Computed values

At the PBEsol level, Ni<sub>60</sub>Al<sub>15</sub>O<sub>25</sub> with an amorphous structure (rapid quench from the liquid, moments initialised ferromagnetically) (remark: its elements have begun to separate, so it may depend on the cell's size; a learned potential made the glass) shows a density of states at the Fermi level of 1.0 states/(eV atom).